DFT (PBE) run on tetragonal Pt6SbP (space group I4mm, #107) finished: electronic density of states near the Fermi level (within about 0.2 eV) = 0.408 states/eV per atom
AM05 run on monoclinic Cu2BiSbS4 (space group P21/m, #11) (remark: doubtful: it includes the strain energy of another functional's geometry) finished: ΔHf = -0.24 eV/atom
DFT (PBEsol) run on WMoN2 (space group P3m1), -1.5% biaxial strain in the (10-10) plane finished: c = 11.23 Å, theoretical density = 13.11 g/cc, average nearest-neighbor distance = 2.129 Å, minimum first-shell distance around W = 2.108 Å, first-shell W bond distance (max.) = 2.212 Å, strain component in the direction normal to (10-10) = 1.160 %
r2SCAN meta-GGA run on orthorhombic AuAgSn8 (space group C222, #21) finished: electronic density of states near the Fermi level (within about 0.2 eV) = 0.423 states/eV per atom
B3LYP run on HgZn2SeTe2 (space group P3m1), at 6 GPa finished: calculated energy band gap = 0.97 eV
GLLB-SC run on orthorhombic Mg3Cd2Zn3S8 (space group Cmm2, #35) finished: directionally averaged hole effective mass (harmonic mean) = 0.604 m_e
PET-MAD-S 1.6+D3(BJ) (machine-learned potential) run on trigonal CdHgTe2 (space group P3m1, #156), (0001) in-plane biaxial strain of +1% finished: lowest zone-centre optic mode frequency (negative when imaginary) = 24.75 1/cm
DFT (PBEsol) run on monoclinic FeCoSb4 (space group P2/m, #10) finished: V/N = 19.5 Å3/atom
DFT (PBEsol) run on monoclinic PtNi3GeSi3 (space group Pm, #6), +4.5% (010) biaxial strain, out-of-plane dimension fixed finished: calculated energy band gap = 0.00 eV
PET-MAD-S 1.6 (machine-learned potential) run on trigonal Hf3ZrNb2N6 (space group P3m1, #156) (remark: without LO-TO splitting) finished: highest Γ-point phonon frequency = 536 1/cm
PET-OMat-S (machine-learned potential) run on orthorhombic Cd3MgZnSeTe4 (space group C222, #21) finished: V/N = 33.2 Å3/atom
MACE-MPA-0 (machine-learned potential) run on monoclinic Sn2Ge3Te5 (space group C2/m, #12), +1.5% (001) biaxial strain, out-of-plane dimension fixed finished: ΔE vs. the undeformed cell = 4.339 meV atom⁻¹, mean in-plane normal stress in the tension-positive convention = 1.537 GPa